DFT results

Q: What does RPBE//rev-vdW-DF2 give for CH3CH(CH3)NCH* + O* → CH3CH(CH3)NC* + OH* on Ni(111) (remark: not checked against measurements)?
A: The energy change of the surface reaction, each species adsorbed on its own is -0.24 eV.

Q: What does optB88-vdW//rev-vdW-DF2 give for dissociation of adsorbed CH3Cl into CH3* and Cl* on Si-terminated CoSi2(111) (remark: not checked against measurements)?
A: The energy change of the surface reaction, each species adsorbed on its own is -1.35 eV.